Simulation summary

B4N2PSb [Cm, monoclinic], -3% biaxial strain in the (100) plane, other dimensions held / DFT-LDA / computed band gap: 0.0 eV
La2Au2AlInGa4 [Pmm2] / HISS+SOC / density of states within about 0.2 eV of the Fermi level: 0.195 states/eV per atom